DFT results

TaNbCr2Mo8 (space group C2/m) by PBEsol => aggregate compressional wave velocity VP 6.243 km/s, vt (polycrystal) 3.286 km/s, Debye temperature (elastic) 443.3 K
Co₂Ni₄Pt (space group Imm2) by PBEsol => aggregate compressional wave velocity VP 5.779 km/s, vt (polycrystal) 3.114 km/s, Debye temperature (elastic) 462.8 K
SnSi2N4 (space group P21/m) by PBEsol => aggregate compressional wave velocity VP 7.976 km/s, vt (polycrystal) 3.865 km/s, Debye temperature (elastic) 559.7 K
Ge₄Mo₂VZr₃ (space group Amm2) by PBEsol => aggregate compressional wave velocity VP 6.092 km/s, vt (polycrystal) 3.461 km/s, Debye temperature (elastic) 448.5 K
Ti8Al3Ga3 (space group C2/m) by PBEsol => aggregate compressional wave velocity VP 7.130 km/s, vt (polycrystal) 4.429 km/s, Debye temperature (elastic) 582.7 K
Co₃Cu₃Ni (space group Imm2) by PBEsol => aggregate compressional wave velocity VP 5.846 km/s, vt (polycrystal) 3.064 km/s, Debye temperature (elastic) 461.9 K
ordered Mg₀.₂₅Cd₀.₇₅Te (space group P4̄3m) by HSE06 => aggregate compressional wave velocity VP 3.343 km/s, vt (polycrystal) 1.653 km/s, Debye temperature (elastic) 169.0 K
Al₁₂V (space group Im3̄) by PET-OMat-S (machine-learned potential) => aggregate compressional wave velocity VP 6.897 km/s, vt (polycrystal) 3.855 km/s, Debye temperature (elastic) 499.6 K
S₃W (space group Pm3̄m) by vdW-DF-C09 => aggregate compressional wave velocity VP 5.956 km/s, vt (polycrystal) 3.083 km/s, Debye temperature (elastic) 350.4 K
Fe₅Ni₂PdPt₂ (space group Pmmm) by PBEsol => aggregate compressional wave velocity VP 5.371 km/s, vt (polycrystal) 2.837 km/s, Debye temperature (elastic) 407.7 K
CdGaLiSe₄Zn (space group I4̄) by PBEsol => aggregate compressional wave velocity VP 3.869 km/s, vt (polycrystal) 1.969 km/s, Debye temperature (elastic) 227.3 K
AgCu₄Hf₄Pd₃ (space group I4mm) by r2SCAN => aggregate compressional wave velocity VP 4.402 km/s, vt (polycrystal) 2.163 km/s, Debye temperature (elastic) 286.6 K